Calculated properties

Within PBE+U, YMnWO6 in C2/c, No. 15 is found to have a net magnetization of 0.44 μB per atom.